Computed values

## bare Mo(110), MoCl5 adsorbed on a full inhibitor layer of trimethoxy(phenyl)silane (bound by SiPh(OMe)3 → SiC9H13O3* + ½ H2; 1.3 per nm²), 1.54 nm² cell
r²SCAN+rVV10 results
minimum Cl(molecule)–Mo(surface) distance: 2.47 Å
precursor Mo height relative to the top of the undisturbed layer (highest heavy atom): -1.3 Å
net charge of the adsorbed molecule by Bader charge analysis: -1.53 e